amorphous SiO₂ with 4.1 OH/nm², bis(ethylcyclopentadienyl)ruthenium adsorbed on a full inhibitor layer of CF3COOH (bound by CF3COOH + OH* → C2O2F3* + H2O; 3.4 per nm²), 1.45 nm² cell, gas at 10 Pa by transition-state theory on optB88-vdW//r2SCAN+rVV10 (remark: not checked against measurements; crowded by its periodic images; one patch of a glass that a learned potential made; the slab has a lower form; with estimated vibrations) → log10(equilibrium coverage) of the molecularly adsorbed species at 250 °C, as a fraction of sites and with reactions neglected -5.7
bare W(110) slab, bis(tert-butylimido)bis(dimethylamido)molybdenum adsorbed on a full inhibitor layer of butanal (bound by butanal → C4H7O* + ½ H2; 4.0 per nm²), less one molecule per cell,, 1.48 nm² cell, gas at 10 Pa by transition-state theory on rev-vdW-DF2//r2SCAN+rVV10 (remark: not checked against measurements; with estimated vibrations) → log10(equilibrium coverage) of the molecularly adsorbed species at 250 °C, as a fraction of sites and with reactions neglected -8.2